First-principles data

## Cu-Al compound CuAl3 in P2_1/m, with the lattice vectors of AgAl3
LDA results
calculated bandgap: 0.00 eV

## yttrium cadmium bismuth oxide YCd2BiO6 in R3
HSE06 results
calculated bandgap: 2.70 eV

## lead cadmium tin telluride Pb3CdSnTe5 in R3m
PBEsol results
calculated bandgap: 0.26 eV

## MgHg2SeTe2 in P3m1
PBE0 results
calculated bandgap: 0.90 eV